DFT results

We ran r2SCAN+rVV10 on a freestanding (1̄11)-oriented monoclinic Hf₀.₅Zr₀.₅O₂ (P21/c) thin film with a thickness of 5 cation layers (Hf/Zr alternating plane by plane, after adsorption of 4 H₂O per side per 44 Å² cell) (remark: not checked against measurements; some molecules are loosely bound and turn easily; sensitive to the arrangement of H) and found that its mean bond length of O bound to 3 cations (at the face with the higher vacuum level) is 2.13 Å, its mean Bader charge of O bound to 3 cations (at the face with the higher vacuum level) is -1.32 e, its mean bond length of O bound to 4 cations (at the face with the higher vacuum level) is 2.18 Å, its mean Bader charge of O bound to 4 cations (at the face with the higher vacuum level) is -1.35 e, its mean bond length of OH bound to 1 cation (at the face with the higher vacuum level) is 2.17 Å and its mean Bader charge of OH bound to 1 cation (at the face with the higher vacuum level) is -0.70 e.
We ran r2SCAN+rVV10 on a free-standing (011) film of 8 cation layers cut from polar orthorhombic (Pca21) ZrO2 (polar axis c, with 2 H2O taken up on each face and 1 × (H⁺ taken off on the positive face and H⁺ added on the negative face) per 38 Å² cell) (remark: not checked against measurements) and found that its mean bond length of O bound to 3 cations (at the polarization's positive face) is 2.11 Å, its mean Bader charge of O bound to 3 cations (at the polarization's positive face) is -1.31 e, its mean bond length of OH bound to 1 cation (at the polarization's positive face) is 1.96 Å, its mean Bader charge of OH bound to 1 cation (at the polarization's positive face) is -0.64 e, its mean bond length of OH bound to 2 cations (at the polarization's positive face) is 2.19 Å and its mean Bader charge of OH bound to 2 cations (at the polarization's positive face) is -0.71 e.
When a polar o-phase (Pca21) HfO₂ (110) film with 8 layers of metal ions and vacuum on both sides (peroxide-type oxygen adsorption on both sides, 1 O per side per 36 Å² cell, polar c-axis) is calculated with r2SCAN+rVV10 (remark: not checked against measurements), the mean bond length of O bound to 3 cations (at the face with the higher vacuum level) is 2.10 Å, the mean Bader charge of O bound to 3 cations (at the face with the higher vacuum level) is -1.30 e, the mean bond length of peroxide O bound to 1 cation (at the face with the higher vacuum level) is 2.00 Å and the mean Bader charge of peroxide O bound to 1 cation (at the face with the higher vacuum level) is -0.63 e.